First-principles data

Formula  Case  Functional  Ge-Si Wiberg bond order (bond to the leaving group)  Intrinsic atomic orbital charge on the central Ge [e]  Intrinsic atomic orbital charge on the leaving Si [e]  Ge-O Wiberg bond order (forming bond)
third transition state in the aqueous oxidation of the Ge-Si bond of Ge(OSiH3)(SiH3)2-SiH3 (a cluster model of SiGe under its native oxide) by H2O2  3 further explicit waters, etchant at 1 mol/L, multistep oxidation; at this point: Ge-O forms, O-O breaks and 2 H transfers  ωB97M-V/SMD//B3LYP-D4  0.22  0.02  0.91  0.06